DFT results

1. bare W(110), Ga atom (bonded to 3 C, and to 3 W of the surface) of intact adsorbed GaEt3, coverage 0.88 per nm²: RPBE ΔSCF on r2SCAN+rVV10 geometries (remark: its lab check passed, but had no case like this; its calibration, in a metal, may not carry over; at best metastable, as a reacted form is lower) core-level Ga 2p3/2 binding energy (from the Fermi level, calibrated to one measured line) 1115.96 eV
2. amorphous GeSe, reaction Ge-Ge + NH3 → Ge-NH2 + H-Ge of one molecule with one Ge-Ge bond, at one 2.47 Å bond picked as typical, with the attacked Ge bonded to 2 Se and 2 Ge, and the leaving Ge to 2 Se and 2 Ge at angles of 91°, 102° and 151° to the bond: transition-state theory on r2SCAN+rVV10 (remark: not checked against measurements; a learned potential made the glass; no tunnelling or back reaction) log10 of the prefactor in s⁻¹ (including the zero-point term, 900 °C) 12.9
3. H3PO4-induced splitting of ScCl2(H2O)-NHSc(OH)2(H2O) (ScN model cluster) at its Sc–N bond under aqueous conditions, microsolvated by 3 extra waters, 1 mol/L etchant, metal binds the entering ligand first: LC-ωPBE-D3(BJ)/SMD//B3LYP-D4 (remark: this method missed its lab check; no saddle was found, so a constrained structure stands in for it; includes the metal's uptake of water; the metal may hold too few waters; forms with a further bridge, which can be much lower, were left out) Gibbs energy of the second transition state relative to the separated reactants (Sc-N breaks, 25 °C) -87.8 kJ/mol
4. decomposition of Si2H6* to SiH3SiH2* + H* over Co/Si-terminated CoSi(100) in the presence of coadsorbed CO (3.4 nm⁻²), surface cell area 1.17 nm²: rev-vdW-DF2 (remark: not checked against measurements; it may split as it lands) reaction energy (each species adsorbed separately) -0.56 eV